DFT results

AlN, Zn at an interstitial site, charge +2, defect conc. 1E20 cm-3, w/o free-carrier scattering
functional: r²SCAN + T-matrix and Boltzmann transport
remark: this method missed its lab check on dopants that give free carriers; the defect's scattering is probably a little low
phonon thermal conductivity normal to the c-axis at room temperature: 126 W/m·K
lattice thermal conductivity along the c axis at room temperature: 112 W/m·K

4H-SiC, Zn replacing C, 4H, hex. C site, net charge -1, 1 unpaired spin, excl. free-carrier scattering, orientation avg.
functional: PBEsol (partly with r²SCAN force constants) + T-matrix and Boltzmann transport
remark: the same calculation in r2SCAN missed its lab check on dopants that give free carriers; the defect's scattering is probably a little low; leaves out scattering by the defect's spin or reorientation; rough, as it's largely extrapolated to long waves; rough, as its electronic state depends on the k-points; sensitive to a small gap between the defect's levels
κL at room temperature with 1 × 10²¹ defects/cm³: 35.7 W/m·K